Crystal  Space group  Method  Result
Y3Ir2Zn  P4/mmm, no. 123  r²SCAN  Ir-site V_zz -4.63 ×10²¹ V/m²; EFG asymmetry parameter η at the Ir site 0.00; modulus of the iridium nuclear quadrupole coupling e²Qq/h 91.4 MHz; highest pure quadrupole resonance frequency of iridium 45.7 MHz
YRu2IrB  P4/mmm  r²SCAN  Ir-site V_zz -24.5 ×10²¹ V/m²; EFG asymmetry parameter η at the Ir site 0.00; modulus of the iridium nuclear quadrupole coupling e²Qq/h 483 MHz; highest pure quadrupole resonance frequency of iridium 242 MHz; B-site V_zz -0.13 ×10²¹ V/m²
Y3Ir2PtIn3  P-62m, no. 189  r²SCAN  Ir-site V_zz 29.4 ×10²¹ V/m²; EFG asymmetry parameter η at the Ir site 0.00; modulus of the iridium nuclear quadrupole coupling e²Qq/h 579 MHz; highest pure quadrupole resonance frequency of iridium 290 MHz
CsAuI4  C2/c, no. 15  r2SCAN+rVV10  Au-site V_zz 11.0 ×10²¹ V/m²; EFG asymmetry parameter η at the Au site 0.33
Sr5Ir6O18  Im-3, no. 204  r²SCAN  Ir-site V_zz -27.6 ×10²¹ V/m²; EFG asymmetry parameter η at the Ir site 0.01; modulus of the iridium nuclear quadrupole coupling e²Qq/h 545 MHz; highest pure quadrupole resonance frequency of iridium 273 MHz
Rb3HgCl5  I4/mcm, no. 140  r2SCAN+rVV10  Hg-site V_zz -6.64 ×10²¹ V/m²; EFG asymmetry parameter η at the Hg site 0.00; modulus of the mercury nuclear quadrupole coupling e²Qq/h 62.1 MHz; highest pure quadrupole resonance frequency of mercury 31.0 MHz
La2YAuTe5  Cmc2_1, no. 36  r2SCAN+rVV10  Au-site V_zz 13.6 ×10²¹ V/m²; EFG asymmetry parameter η at the Au site 0.41; modulus of the gold nuclear quadrupole coupling e²Qq/h 180 MHz; highest pure quadrupole resonance frequency of gold 92.3 MHz
IrPdB  Fdd2, no. 43  r²SCAN  Ir-site V_zz 11.4 ×10²¹ V/m²; EFG asymmetry parameter η at the Ir site 0.66; modulus of the iridium nuclear quadrupole coupling e²Qq/h 226 MHz; highest pure quadrupole resonance frequency of iridium 121 MHz
IrVI6  P-31m  r2SCAN+U+rVV10  Ir-site V_zz 5.28 ×10²¹ V/m²; EFG asymmetry parameter η at the Ir site 0.01; modulus of the iridium nuclear quadrupole coupling e²Qq/h 104 MHz; highest pure quadrupole resonance frequency of iridium 52.1 MHz
La3RhIr  C2/m, no. 12  r²SCAN  Ir-site V_zz -14.7 ×10²¹ V/m²; EFG asymmetry parameter η at the Ir site 0.16; modulus of the iridium nuclear quadrupole coupling e²Qq/h 290 MHz; highest pure quadrupole resonance frequency of iridium 146 MHz
Ti2AuGa  Cmmm, no. 65  r²SCAN  Au-site V_zz -16.0 ×10²¹ V/m²; EFG asymmetry parameter η at the Au site 0.28
GdPtSi  I4_1md, no. 109  r²SCAN  Pt-site V_zz 36.4 ×10²¹ V/m²; EFG asymmetry parameter η at the Pt site 0.11